## rhombohedral CsTlPb2Cl6 in R3
hybrid DFT (HSE06) results
average volume per atom: 36 Å³ per atom